First-principles data

[DFT-r2SCAN] diamond (carbon), chlorine at a substitutional site (Cl(C)), charge +2, 1 unpaired electron: distance from Cl to C (the 3 nearest C) = 1.73 Å, stretching force constant between Cl and C (the 3 nearest C) = 7.9 eV/Å², distance from Cl to C (the 4th nearest C) = 2.05 Å, stretching force constant between Cl and C (the 4th nearest C) = 13.4 eV/Å²
[r2SCAN+rVV10//rev-vdW-DF2] HCOOH on Ru(0001) in the presence of preadsorbed Cp (1.9 × 10¹⁴ cm⁻²), 1.59 nm² cell (remark: the same calculation in rev-vdW-DF2 missed its lab check on clean surfaces; the clean surface's cell may differ in width): change in adsorption energy from the clean surface (positive if weaker) = 0.11 eV
[RPBE//r2SCAN+rVV10] fluorinated alpha-Al₂O₃(0001), 15.3 F/nm², ligand transfer F* + CCl4 → Cl* + CFCl3, which hands Cl to a top Al atom (originally bonded to 3 O and 3 F), 1.37 nm² cell (remark: r2SCAN+rVV10 missed its lab check on barriers; a lower path may exist; a surface atom is also pulled from its site; its electronic state is in doubt): reverse barrier (from an intermediate) = 0.42 eV
[r2SCAN+rVV10] beta-ZrF₄ (100), top Zr atom (originally bonded to 6 F) carrying 1 PMe3, 1.54 nm² cell: Bader charge of the Zr atom = 2.78 e, total Bader charge of the ligands = 0.27 e, outward displacement of the Zr atom = 0.06 Å, length of the Zr atom's shortest bond to the surface = 2.08 Å, number of the Zr atom's remaining bonds to the surface = 5
[harmonic transition-state theory on rev-vdW-DF2] C₂H₂* dissociation to 2 CH* on the Al termination of Al₃Ti(110) (remark: this method missed its lab check on barriers): log10 of the forward rate constant in s⁻¹ (200 °C) = 5.7, log10 of the forward rate constant in s⁻¹ (300 °C) = 7.0, log10 of the forward rate constant in s⁻¹ (400 °C) = 8.0, log10 of the backward rate constant in s⁻¹ (300 °C, per site at unit coverages) = 7.8, log10 of the reaction probability per collision from the gas (300 °C) = 0.0
[RPBE//rev-vdW-DF2] the reaction P2* → 2 P* on Al-terminated γ-TiAl(110): activation barrier from the adsorbed reactant = 0.51 eV
[ωB97X-D3(BJ)] intermediate of the proton-transfer (protolysis) reaction SiH₃N(CH₃)₂ + HI → SiH₃I + HN(CH₃)₂ in the gas phase, singlet, whose only reacting bonds are the old Si-N and the new H-N: entropy at 298 K and 1 bar relative to the separated reactants = -138.4 J/(mol K), total Hirshfeld charge on the first reactant's atoms = 0.43 e
[HSE06 ΔSCF on r2SCAN geometries] ZB gallium monoarsenide, gallium vacancy adjacent to an oxygen substitutional on arsenic (V(Ga)–O(As)), charge -2, atom: As with 3 Ga at 2.41 to 2.42 Å, 2.2 Å from the defect (remark: such values missed their lab check; one k-point can split like atoms by about 0.3 eV): core-level As 3d binding-energy shift (relative to the perfect crystal) = -1.19 eV
[r2SCAN+rVV10] free-standing HfO₂ slab (parent phase: polar orthorhombic Pca21, orientation: (101), cation layers: 10), polar axis c, bare (remark: not checked against measurements; it may have no barrier to the lower form; only metastable): mean bond length of O bound to 2 cations (at the polarization's positive face) = 2.03 Å, mean Bader charge of O bound to 2 cations (at the polarization's positive face) = -1.32 e, mean bond length of O bound to 3 cations (at the polarization's positive face) = 2.16 Å, mean Bader charge of O bound to 3 cations (at the polarization's positive face) = -1.31 e
[r2SCAN+rVV10] one In atom on freestanding graphene with a single C vacancy surrounded by 3 substitutional N atoms in place of its rim atoms, at the transition state for passing through: distance from the sheet's mid-plane = 0.33 Å, Bader charge of In = 1.57 e, Hirshfeld moment of In = 0.05 μB, net spin moment = 0 μB, shortest In-N distance = 2.02 Å, shortest In-C distance = 2.03 Å
[rev-vdW-DF2] P(CH₃)₂/Cu(111) (remark: this method missed its lab check): formation energy (against CH4(g), PH3(g) and H2(g)) = -0.09 eV
[LAK ΔSCF on r2SCAN geometries] amorphous In-Ga-Zn oxide (In:Ga:Zn = 3:1:1), Ga atom (with a share of the trapped electrons; neighbours O at 1.86, 1.88 and 1.95 Å; nearest metal Zn at 2.34 Å; 2.62 Å from the defect) at interstitial H (charge -1; as a hydroxyl; nearest metals Zn at 2.3 Å, Zn at 2.4 Å, Ga at 2.5 Å, Ga at 2.6 Å and In at 2.6 Å) (remark: not checked against measurements; a learned potential made the glass; it may ionize in a larger cell; metals trap two of the electrons, and in HSE06 such forms are almost never as stable as charge +1; without the cell's charged background, about 0.2 eV higher per unit of positive charge): core-level Ga 2p binding-energy shift (relative to its element's mean in the defect-free film) = -0.73 eV
[RPBE on r2SCAN+rVV10 geometries] parallel-plate capacitor of wurtzite-type Al₀.₆₇Sc₀.₃₃N(0001) with both Al(111) plates grounded, 8 cation planes thick, ordered alloy with zigzag chains of the rarer cation, fcc Al strained to fit the film, abrupt single-domain model, with 1/3 O added for each outermost cation at its top interface, polarized away from the top interface (remark: not checked against measurements; an electrode reconstructed; an electrode reconstructed in the reference capacitor): shift of the top interface's electron barrier from the stoichiometric interface's = 0.85 eV
[DFT-r2SCAN] non-crystalline In–Ga–Zn oxide with [In]:[Ga]:[Zn] = 10:1:1, O atom (neighbours In at 2.16 Å (which has 6 O), In at 2.19 Å (5 O), In at 2.21 Å (5 O), In at 2.41 Å (6 O); 1.77 Å from the defect) at an O vacancy (charge +2; the missing O was bonded to 3 In; nearest metals In at 1.7 Å, In at 2.3 Å, In at 2.4 Å, In at 3.1 Å and In at 3.3 Å) (remark: not checked against measurements; a learned potential made the glass; includes a lasting rearrangement of the glass; without the cell's charged background, about 0.2 eV higher per unit of positive charge; with the core hole its sign may differ): initial-state O 1s binding-energy shift (relative to its element's mean in the defect-free film) = 0.42 eV, initial-state O 1s binding-energy shift (relative to the same atom without the defect) = 0.65 eV
[rev-vdW-DF2] S_Ni in δ-Ni₂Si(100) (Ni-terminated, 3.8 Å below the surface), axes b < a < c, S relaxes off the site: height of S above the clean surface's top atoms = -1.93 Å, displacement of S from the lattice site = 1.85 Å, distance from S to the nearest Ni = 2.15 Å, distance from S to the nearest Si = 2.42 Å, Bader charge of S = -0.72 e, largest displacement of a host atom = 1.04 Å
[B3LYP-D4/C-PCM] breaking of the Al–O bond in the [Al(OH)₃-OSi(OH)₃]⁻ cluster model of aluminum silicate by aqueous HF₂⁻, 3 further explicit waters, etchant at 1 mol/L, a path on which the metal first binds the new group (remark: this method missed its lab check; continuum solvation is poor at so high a charge; the metal has fewer neighbors than in many solids, so may react far more easily than its film; the metal may hold too few waters; ωB97M-V's barriers on metals are below measured ones; forms with a further bridge, which can be much lower, were left out): Gibbs energy rise at 25 °C (between the two points that set ωB97M-V's barrier) = 48.0 kJ/mol
[PW6B95-D3(BJ)//ωB97X-D3(BJ)] gaseous TaHCp2 (remark: the singlet is spin-contaminated, so the true gap may be twice this; strong spin-orbit coupling is left out): energy of the singlet relative to the triplet = 23.0 kJ/mol
[r2SCAN+rVV10] polar Pca2₁ ZrO₂ with cation-site Ga and anion-site F fractions of 6.25% and 3.12% respectively, stress-free, one quasi-random Zr30Ga2O62F2 cell: density = 5.989 g/cm³, effective polar phonon frequency = 299 cm-1
[DD-PBE0 on r2SCAN geometries] interstitial Cu in amorphous InGaZnO₄, charge +1, mean over cells (remark: not checked against measurements; a learned potential made the glass; a lower path may be missing): barrier to migrate 10 Å from its lowest site = 1.78 eV
[HSE06 on r2SCAN geometries] amorphous InGaZnO4 of low density (5.24 g/cm³), O atom (bonded to 1 In, 1 Ga and 1 Zn; to 1 In, 1 Ga and 2 Zn without the defect; 3.94 Å from the defect) at an O vacancy holding one H (charge -1; as H on metal; the missing O was bonded to 2 In and 1 Ga; nearest metals Ga at 1.8 Å, In at 2.2 Å, In at 2.5 Å, Ga at 3.2 Å and In at 3.5 Å) (remark: such values missed their lab check; a learned potential made the glass; metals trap two of the electrons, and in HSE06 such forms are almost never as stable as charge +1; includes a lasting rearrangement of the glass): quadrupole coupling C_Q of ¹⁷O = 4.12 MHz
[RPBE//rev-vdW-DF2] N(CH₃)₂(ads) on Mo(110), 1.12 nm² cell (remark: a forced packing, past saturation): mean formation energy per adsorbate (6.2 per nm², against CH4(g), NH3(g) and H2(g)) = 3.05 eV
[scalar-relativistic r2SCAN] Sr–Y pair (neutral atoms, isolated), lowest electronic state found, the interaction energy over the bare nuclei's repulsion (remark: not checked against measurements): screening function (2.2 Å apart) = 0.000258, screening function (2.4 Å apart) = 0.000129, screening function (2.6 Å apart) = 5.54e-05, screening function (2.8 Å apart) = -1.08e-05, screening function (3 Å apart) = -5.6e-05
[harmonic transition-state theory on RPBE//rev-vdW-DF2] reaction Rh(chd)* + O* → Rh(cyclo[CH2CHCHCHCHCH])* + OH* on Rh(111), chd: 1,3-cyclohexadiene: log10 of the forward rate constant in s⁻¹ (200 °C, per site at unit coverages) = 1.5, log10 of the forward rate constant in s⁻¹ (300 °C, per site at unit coverages) = 3.5, log10 of the forward rate constant in s⁻¹ (400 °C, per site at unit coverages) = 4.9, log10 of the backward rate constant in s⁻¹ (300 °C, per site at unit coverages) = 8.8
[B2GP-PLYP-D3(BJ)//ωB97X-D3(BJ)] gas-phase dissociative electron attachment e⁻ + SiCl(NMe2)2 → Si(NMe2)2 + Cl⁻ (remark: not checked against measurements): thermochemical threshold energy at 0 K = -0.61 eV